First-principles data

Calculations on trigonal SrY2S3 (space group P-3m1) (P3m1 chemical order, 33% hetero-pairs) with MACE-MPA-0 (machine-learned potential) yield a bulk modulus of 73 GPa. With vdW-DF2, we obtain for trigonal Ga4AlBAs6 (space group P3m1) ((11-20) biaxial strain, ε = +2%) an energy relative to the unstrained cell of 6.514 meV/atom and a mean in-plane stress, positive in tension of 2.102 GPa. With r²SCAN, we obtain for HfTa3Zr4 (space group Cmmm) an energy of formation of 0.19 eV/atom. Calculations on rhombohedral NaRhF6 (space group R-3) ((0001) biaxial strain, ε = +0.5%) with HSE06 yield a net moment of 0.25 μB/atom. With r²SCAN, we obtain for trigonal Nb4Mo3Ru2 (space group P-3m1) a density of states within about 0.2 eV of the Fermi level of 0.589 states/eV per atom. Calculations on orthorhombic RbHg2GaTe4 (space group I222) with MGGAC yield a mean electron mass of 0.26 m_e. With MN12-SX, we obtain for 6H-ZnS (ε = +3% along [11-20], all other strain components zero) a calculated smallest direct gap of 2.965 eV. Measurements on unstrained ZnS (6H, P63mc) find a band gap of 3.84 eV. Calculations on NiAgGa4 (space group P4/mmm) (-3% uniaxial strain along [001]) with r²SCAN (remark: doubtful) yield an energy relative to the unstrained cell of 2.154 meV/atom. With PET-OMat-S (machine-learned potential), we obtain for Zr3Pd2Ni2Bi2P2 (space group Pm) an energy of formation of -0.66 eV/atom. Calculations on NaYIn2Br6 (space group R3) with PBEsol yield an elastic constant C33 of 14.92 GPa, an elastic constant C44 of 6.34 GPa, a Poisson's ratio (Hill average) of 0.370, a longitudinal speed of sound in a polycrystal of 2.314 km/s, a transverse speed of sound in a polycrystal of 1.052 km/s and an elastic Debye temperature of 109.6 K. Calculations on monoclinic RbTaCl6 (space group C2/m) with sX-LDA yield a calculated band gap of 3.11 eV. With r²SCAN, we obtain for trigonal Cs2FeF6 (space group P-3m1) ((10-11)-layered antiferromagnetic order) a net moment of 0.00 μB/atom. Calculations on monoclinic CdGe2O2Cl2 (space group C2/m) with r2SCAN+rVV10 yield a mean electron mass of 0.59 m_e. With PBEsol, we obtain for rhombohedral B5AlN4As2 (space group R3) an onset of strong absorption (10 per μm) of 2.850 eV, a reflectance at 589 nm of 26.96 %, a refractive index at 589 nm of 3.159, an extinction coefficient at 589 nm of 0.065, a refractive index at 193 nm of 2.772 and an extinction coefficient at 193 nm of 1.669. Calculations on orthorhombic NiVO4 (space group Imma) with GAM yield a density of states within about 0.4 eV of the Fermi level of 0.463 states/eV per atom, a spin polarisation near the Fermi level of -11.83 % and a largest spin moment on one atom of 0.825 μB. With rVV10, we obtain for rhombohedral NbSeSH (space group R3m) (-4.5% [11-20] uniaxial strain) a volume of 16.0 Å³/atom.